Simulation summary

G0W0+BSE gives rhombohedral Ba₂BiSbO₆ in R3̄ ((0001) biaxial strain, ε = +1%) a 50th-percentile optical transition energy of 7.278 eV.